hexagonal tungsten(IV) sulfide (WS2) in P63/mmc, biaxial ε_∥ = +1.5%, (0001) plane by PBE+D3(BJ) → static dielectric constant 11.8